Simulation summary

Cd2Hg3Te5 in R3m, -1% biaxial strain in the (0001) plane
functional: N12
strain energy: 1.825 meV/atom
direction-averaged in-plane stress σip (positive for tension): -0.738 GPa

Sr₂SBr₂ in R3̄m
functional: PET-OMAD-S+D3(BJ) (machine-learned potential)
K0: 26 GPa

Cr₆PdPtN₂ in Fm3̄m, [001], [110] shear strain component = +4.5%
functional: PBEsol+DMFT
calculated electronic band gap: 0.00 eV

TaCo₂Ni in P4/mmm
functional: MACE-MPA-0 (machine-learned potential)
c44: 159.8 GPa
Voigt-Reuss-Hill Poisson ratio ν_VRH: 0.278
aggregate compressional wave velocity VP: 5.953 km s⁻¹
S-wave velocity of the polycrystalline material: 3.301 km s⁻¹
Debye temperature derived from elastic moduli: 475.0 K

Pt3O8 in R-3
functional: r²SCAN
remark: without LO-TO splitting
highest Γ-point phonon frequency: 684 cm⁻¹

WMoS₃Se in R3m
functional: DD-r²SCANH
calculated electronic band gap: 1.41 eV

AgHg₂ScSe₃S in Cm
functional: GGA-PBEsol
K0: 54 GPa

hafnium triselenide in P2₁/m, uniaxial strain ε = -0.75% along [010]
functional: rVV10
remark: doubtful: the gap is so narrow that the bands may be crossed or inverted
calculated electronic band gap: 0.04 eV
experiment: unstrained HfSe3 (ZrSe3 type, P21/m): optical gap = 1.02 eV (diffuse reflectance spectroscopy)

TaVN₂ in Pmn2₁
functional: HSE12s+SOC
calculated electronic band gap: 0.00 eV

CaAgZnAl2 in Imm2, on the lattice of SrAgZnAl2
functional: r²SCAN
calculated electronic band gap: 0.00 eV

HfZrNiGa₃ in R3m
functional: HSE12s
volume: 16.1 Å³ per atom

HfCuSi2 in P4/nmm, +1.2% biaxial strain in the (001) plane
functional: r²SCAN+SOC
volume: 15.2 Å³ per atom

LiHfNO in Pmmn
functional: RS-DDH
calculated minimum vertical band gap: 3.374 eV

KNa₂Au₃SbP in R3m
functional: PET-OMAD-S (machine-learned potential)
volume: 24.2 Å³ per atom

In3SiCN3 in Pm
functional: r²SCAN
calculated minimum vertical band gap: 1.146 eV

cubic double perovskite strontium aluminum niobate, (110) plane strained biaxially by -0.5%
functional: DD-r²SCANH
calculated minimum vertical band gap: 5.474 eV

Tl₂SBr₅Cl in I4mm
functional: LC-ωPBE
Debye temperature derived from elastic moduli: 132.6 K

ScInAl₂N₄ in P4̄m2
functional: PET-OMat-S+D3(BJ) (machine-learned potential)
ΔEf: -1.14 eV/atom

A15 Ti₃Pd
functional: PBEsol+DMFT
largest local d moment surviving at long times in the paramagnet: 0.250 Bohr magnetons
largest equal-time local magnetic moment of any d shell: 1.669 Bohr magnetons
quasiparticle mass renormalisation: 1.241

InGaAlBAs₄ in I4̄
functional: HSE
calculated minimum vertical band gap: 1.652 eV

gallium nitride in R3m, (0001) plane strained biaxially by -1.6%
functional: LDA
calculated minimum vertical band gap: 1.923 eV
experiment: unstrained GaN (hexagonal, P63mc): band gap = 3.5 eV (0 K)

TiMo2CN2 in P3m1
functional: PET-OMat-S (machine-learned potential)
ΔEf: -0.65 eV/atom

MoAu₂Ag in P4/mmm
functional: GGA-PBEsol
volume: 16.3 Å³ per atom

GeSi₃ in P4̄m2, ε = +2.4% along [100], all other strain components zero
functional: r²SCAN
calculated minimum vertical band gap: 0.596 eV

MoWB in Cmcm
functional: TM
DOS near EF (about ±0.2 eV): 0.418 states/eV per atom

Mg2SnS3O in Cm, +3.6% shear strain between [001] and [010]
functional: DD-r²SCANH
calculated minimum vertical band gap: 1.976 eV

BaHfSb₂ in R3̄m
functional: r²SCAN
ΔEf: -0.92 eV/atom

InGa2AlSb4 in Amm2
functional: GGA-PBEsol
VRH shear modulus G: 26.03 GPa
Young's modulus E in the Hill approximation: 66.29 GPa
Voigt-Reuss-Hill Poisson ratio ν_VRH: 0.273
estimated Vickers hardness (empirical correlation): 3.931 GPa
aggregate compressional wave velocity VP: 3.973 km s⁻¹
S-wave velocity of the polycrystalline material: 2.219 km s⁻¹

Ru₄Zn₂SnGe in P4/mmm
functional: optB88-vdW
ΔEf: -0.03 eV/atom

BaPdGeSi₂ in I4mm
functional: GGA-PBEsol
resistivity ρ at 300 K: 22.0 μΩ-cm

Ba4Ge3O10 in I4/mmm, +1.5% uniaxial strain along [110]
functional: r²SCAN
remark: without LO-TO splitting
highest Γ-point phonon frequency: 613 cm⁻¹

Ag₂ZnSnTe₄ in I4̄
functional: GGA-PBEsol
VRH shear modulus G: 16.01 GPa
Young's modulus E in the Hill approximation: 43.11 GPa
c11: 60.49 GPa
c12: 40.67 GPa
c13: 40.16 GPa
c33: 58.51 GPa